Q: What does PBE+D3(BJ) give for InS (C2/m)?
A: The average of the 3 shortest interatomic distances from the S site is 2.591 Å.